Calculated properties

a-InGaZnO (In:Ga:Zn = 3:2:1), In atom (bonded to 5 O; 3.74 Å from the defect) at an O vacancy (charge 0; the missing O was bonded to 3 In and 1 Ga; nearest metals In at 1.9 Å, In at 2.1 Å, In at 2.4 Å, Ga at 2.4 Å and Ga at 3.7 Å) by LAK on r2SCAN geometries (remark: such values missed their lab check, which had only other elements; a learned potential made the glass; it may ionize in a larger cell; the sign means little, as η is near 1) => ¹¹⁵In NQCC (C_Q) -181 MHz
amorphous oxide of In and Zn in the atomic ratio 2:1, In atom (bonded to 6 O; 3.41 Å from the defect) at an O vacancy (charge 0; the missing O was bonded to 3 In and 1 Zn; nearest metals In at 2.0 Å, In at 2.1 Å, In at 2.5 Å, Zn at 2.8 Å and In at 3.0 Å) by r2SCAN meta-GGA (remark: such values missed their lab check, which had only other elements; a learned potential made the glass; it may ionize in a larger cell) => ¹¹⁵In NQCC (C_Q) -159 MHz, asymmetry parameter η of the electric field gradient tensor 0.58